{"formula": "trigonal AlMg6Zn", "sg": "P3m1, trigonal", "case": "Mg(Zn)[0], 72-atom cell", "xc": "DFT (PBEsol)", "density of states within about 0.4 eV of the Fermi level [states/eV per atom]": 0.403}
{"formula": "monoclinic GaRu4Ta3", "sg": "C2/m, monoclinic", "xc": "DFT (PBEsol)", "density of states within about 0.4 eV of the Fermi level [states/eV per atom]": 0.659}
{"formula": "tetragonal Al4V5", "sg": "I4/mmm, tetragonal", "xc": "HISS", "density of states within about 0.4 eV of the Fermi level [states/eV per atom]": 0.351}
{"formula": "orthorhombic BCoNi", "sg": "Fdd2, orthorhombic", "case": "Ga(Co), 1 in 8", "xc": "DFT (PBEsol)", "density of states within about 0.4 eV of the Fermi level [states/eV per atom]": 0.707}
{"formula": "hexagonal Co4NiPd", "sg": "P-6m2, hexagonal", "xc": "r2SCAN meta-GGA", "density of states within about 0.4 eV of the Fermi level [states/eV per atom]": 0.688, "spin polarisation near the Fermi level [%]": -58.02, "largest spin moment on one atom [μB]": 1.991}
{"formula": "orthorhombic Ca2Zn3", "sg": "Immm, orthorhombic", "case": "Al(Zn) (site 1 of 2), 16.7% Al", "xc": "HISS", "density of states within about 0.4 eV of the Fermi level [states/eV per atom]": 0.370}
{"formula": "monoclinic Co4Hf3Si4V", "sg": "Pm, monoclinic", "xc": "TASK", "density of states within about 0.4 eV of the Fermi level [states/eV per atom]": 0.615}
{"formula": "hexagonal scandium monoselenide", "sg": "P6_3/mmc, hexagonal", "xc": "optB88-vdW", "density of states within about 0.4 eV of the Fermi level [states/eV per atom]": 0.535}
{"formula": "monoclinic Al12MoNb2", "sg": "Cm, monoclinic", "xc": "r2SCAN meta-GGA", "density of states within about 0.4 eV of the Fermi level [states/eV per atom]": 0.418, "energy of mixing from MoAl4 and NbAl4 in the Cm structure [meV/atom]": 7.364}
{"formula": "hexagonal Co3Si", "sg": "P6_3/mmc, hexagonal", "case": "As(Co), 1 in 18", "xc": "HSE06 hybrid DFT", "density of states within about 0.4 eV of the Fermi level [states/eV per atom]": 0.416}
{"formula": "luzonite AsCu3S4", "xc": "PBEsol+D3(BJ)", "density of states within about 0.4 eV of the Fermi level [states/eV per atom]": 0.252}
{"formula": "hexagonal GeSnSr2Zn2", "sg": "P-6m2, hexagonal", "case": "Si(Ge), 1 in 4", "xc": "r2SCAN meta-GGA", "density of states within about 0.4 eV of the Fermi level [states/eV per atom]": 0.261}
{"formula": "orthorhombic technetium tribromide", "sg": "Pmmn, orthorhombic", "xc": "HSE12s", "density of states within about 0.4 eV of the Fermi level [states/eV per atom]": 0.458}
{"formula": "cubic AsMgPt", "sg": "F-43m, cubic", "case": "v(Mg)[0], 48-atom cell", "xc": "HSE06 hybrid DFT", "density of states within about 0.4 eV of the Fermi level [states/eV per atom]": 0.350}
{"formula": "Hf2ZrC3", "sg": "C2/m", "case": "neutral Zr vacancy, 24-atom cell", "xc": "r2SCAN meta-GGA", "density of states within about 0.4 eV of the Fermi level [states/eV per atom]": 0.318}
{"formula": "trigonal S2Se2SnV", "sg": "P-3m1, trigonal", "case": "In(Sn), 1 in 4", "xc": "HSE06+D3(BJ)", "remark": "doubtful: the cell isn't fully relaxed", "density of states within about 0.4 eV of the Fermi level [states/eV per atom]": 0.175, "spin polarisation near the Fermi level [%]": 15.73, "net spin moment of the cell [μB]": 3.699, "largest spin moment on one atom [μB]": 1.404}